Calculated properties

DFT (PBEsol) predicts that the band of the O-H stretch of OH bonded to Si (one mode per cell) at the reacting site before the step O-SiMe3* + AlMe3 → O-AlMe2* + SiMe4 (earlier: SiMe3(NMe2) binds at O-H and loses NMe2 as HNMe2) on SiO2(101) (α-cristobalite, 4.9 single silanols/nm²) (1.6 nm² cell) (remark: such values missed their lab check in r2SCAN+rVV10) has a harmonic wavenumber of 3651 1/cm.